Calculated properties

- SnMgSe2 [Pmc2_1, no. 26]: PBEsol theoretical band gap Eg 1.3 eV